GGA-PBEsol run on Li2Cu (space group P4/mmm) (remark: without LO-TO splitting) finished: highest Γ-point phonon frequency = 377 cm^-1
GGA-PBEsol run on BaSrSb2O4Cl2 (space group Amm2, orthorhombic) finished: electron effective mass = 0.72 m_e
HSEsol run on TiRh2Li (space group P4/mmm) finished: DOS near E_F (about ±0.2 eV) = 0.317 states/eV per atom, mean carrier speed at the Fermi energy = 7.099 10⁵ m/s, polycrystalline shear modulus in the Voigt-Reuss-Hill approximation = 75.00 GPa, VRH-averaged elastic modulus E = 195.1 GPa, stiffness matrix element C11 = 296.1 GPa, stiffness matrix element C12 = 136.5 GPa
GGA-PBEsol run on TiTa2W3N6 (space group P3m1) finished: volume per atom = 10.2 A^3/atom